Calculated properties

- Sc3CP in Cmcm: DFT (LDA) density of states within about 0.2 eV of the Fermi energy 0.867 states/eV per atom
- TaB in Pnma: DFT (LDA) density of states within about 0.2 eV of the Fermi energy 0.195 states/eV per atom
- Co2NiSn in No. 123: hybrid DFT (HSE06) density of states within about 0.2 eV of the Fermi energy 0.331 states/eV per atom, near-EF spin polarization 1.82 %, maximum site-projected spin moment 1.823 Bohr magnetons
- Fe4PtPd2Ni3 in No. 99: BLYP density of states within about 0.2 eV of the Fermi energy 0.811 states/eV per atom, near-EF spin polarization -50.72 %, maximum site-projected spin moment 2.759 Bohr magnetons
- Ta5Hf3 in No. 123: r2SCAN-L density of states within about 0.2 eV of the Fermi energy 1.452 states/eV per atom
- MgCo6GaC2 in No. 225, -1.5% uniaxial strain along [111]: DFT-PBEsol density of states within about 0.2 eV of the Fermi energy 0.725 states/eV per atom, near-EF spin polarization -27.64 %, maximum site-projected spin moment 0.170 Bohr magnetons, strain energy Es 1.904 meV/atom, uniaxial tensile stress (negative in compression) -3.938 GPa
- AuAgZn2In2 in P3m1: DFT-PBEsol density of states within about 0.2 eV of the Fermi energy 0.323 states/eV per atom
- Ba2IrRuIn4 in No. 38: N12 density of states within about 0.2 eV of the Fermi energy 0.663 states/eV per atom
- PuRh3 in Pm-3m: SG4 density of states within about 0.2 eV of the Fermi energy 4.133 states/eV per atom, average Fermi velocity 1.058 10⁵ m/s
- In3BP4 in No. 44, -1.2% biaxial strain in the (001) plane: DFT (r2SCAN) density of states within about 0.2 eV of the Fermi energy 0.068 states/eV per atom, strain energy Es 2.058 meV/atom, average in-plane stress (σxx + σyy)/2 (tensile > 0) -1.091 GPa
- CrMn2AlB4 in Pmmm: HSE12s density of states within about 0.2 eV of the Fermi energy 0.167 states/eV per atom, GH 225.5 GPa, Hill Young's modulus EH 537.5 GPa, Poisson's ratio (Voigt–Reuss–Hill average) 0.192, longitudinal wave speed cL in a polycrystal 9.960 km/s, transverse acoustic velocity vT in polycrystalline form 6.151 km/s
- InNbS3 in P21/m: HSE06+D3(BJ) density of states within about 0.2 eV of the Fermi energy 0.145 states/eV per atom
- SrAu4Bi4 in No. 87: r2SCAN+SOC density of states within about 0.2 eV of the Fermi energy 0.292 states/eV per atom
- TiFePd2 in No. 139: DFT (r2SCAN) (remark: doubtful) density of states within about 0.2 eV of the Fermi energy 0.609 states/eV per atom, average Fermi velocity 4.118 10⁵ m/s, near-EF spin polarization -36.39 %, GH 78.59 GPa, Hill Young's modulus EH 205.1 GPa, elastic stiffness constant C11 229.1 GPa
- W5Ag3 in C2/m: DFT (r2SCAN) density of states within about 0.2 eV of the Fermi energy 0.678 states/eV per atom
- Hf2NbMo3 in No. 166, +1% biaxial strain in the (0001) plane: hybrid DFT (HSE06) density of states within about 0.2 eV of the Fermi energy 0.458 states/eV per atom, strain energy Es 3.792 meV/atom, average in-plane stress (σxx + σyy)/2 (tensile > 0) 3.237 GPa